Calculated properties

IrSi (iridium monosilicide) (space group Pnma), free-standing [010] nanowire (d = 1.05 nm), 20 atoms per repeat, as Ir10Si10 / DFT-r2SCAN (remark: magnetic here, unlike the bulk, perhaps spuriously) / average relaxation-induced bond strain with respect to the ideal as-cut geometry: -1.2 % / greatest width of the nanowire between atomic centres: 9.2 Å
CoAl (cobalt aluminide) (space group Pm-3m), free-standing [111] nanowire (d = 1.47 nm), 74 atoms per repeat, as Al37Co37 / DFT-PBEsol / average relaxation-induced bond strain with respect to the ideal as-cut geometry: -0.6 % / greatest width of the nanowire between atomic centres: 13.7 Å
HfAl3 (space group I4/mmm), free-standing [110] nanowire (d = 0.79 nm), D022 structure, 16 atoms per repeat, as Al12Hf4 / DFT-r2SCAN (remark: magnetic here, unlike the bulk, perhaps spuriously) / average relaxation-induced bond strain with respect to the ideal as-cut geometry: -2.6 % / greatest width of the nanowire between atomic centres: 6.3 Å
TiSi (titanium monosilicide) (space group Pnma), free-standing [100] nanowire (d = 1.02 nm), 36 atoms per repeat, as Ti18Si18 / DFT-r2SCAN (remark: magnetic here, unlike the bulk, perhaps spuriously) / average relaxation-induced bond strain with respect to the ideal as-cut geometry: -0.8 % / greatest width of the nanowire between atomic centres: 9.2 Å
Al3Zr (space group I4/mmm), free-standing 0.48 nm diameter [110] nanowire, D023 structure, 6 atoms per repeat, as Al4Zr2 / DFT-r2SCAN (remark: magnetic here, unlike the bulk, perhaps spuriously) / average relaxation-induced bond strain with respect to the ideal as-cut geometry: -1.6 % / greatest width of the nanowire between atomic centres: 3.5 Å